Fe2Au6Ag (space group C2/m) was studied in PBEsol, where its volume equals 15.9 Å³ per atom.
BaIn (space group P-1) was studied in PBEsol, where its formation energy equals -0.46 eV per atom.
CdLi2SiTe4 (space group I-42m) was studied in AM05, where its formation energy equals -0.49 eV per atom.
Within r²SCAN, Ag5MgP (space group P4/mmm) is found to have a volume of 18.0 Å³ per atom.